Simulation summary

compound  space group  functional  result
Tb2FeC4  Ibam  r2SCAN  largest spin moment within a sphere without 4f moments 0.60 μB
orthorhombic praseodymium cuprate  Cmce  r2SCAN+U  largest spin moment within a sphere without 4f moments 0.61 μB; mean spin splitting in the top 1 eV of filled states 0.014 eV; mean spin splitting in the bottom 1 eV of empty states 0.006 eV; best other order less best altermagnet 0.0 meV per magnetic atom